Simulation summary

crystal  space group  case  method  remark  result
beta-Si3N4  -  nitrogen interstitial, charge state +2, total spin 1/2, point group approx. Cs  PBEsol on HSE06 geometries  -  total spin population on the N atoms 0.91 electrons; total spin population on the Si atoms 0.09 electrons
Si2N2O  Cmc21  O on N's site, charge -2, spin 1/2, about C1 symmetry  r2SCAN on HSE06 geometries  this charge is never the stable one  total spin population on the N atoms 0.18 electrons; total spin population on the O atoms 0.13 electrons; total spin population on the Si atoms 0.69 electrons